Within r2SCAN on HSE06 geometries, a vacancy of Si next to interstitial H in 3C-SiC [F-43m] (3C polytype, charge 0, spin 3/2, about C3v symmetry) (remark: such values missed their lab check; a state with opposed spins is lower; not HSE06's ground state; not corrected for spin contamination) is found to have a zero-field splitting D (spin-spin part only) of 1364 MHz and a size of the zero-field splitting E (spin-spin part only) of 0.00 MHz.